When AgCo [No. 187] is calculated with MACE-MPA-0 (machine-learned potential), the lowest optical phonon at the zone centre (negative if imaginary) is 82.49 cm⁻¹.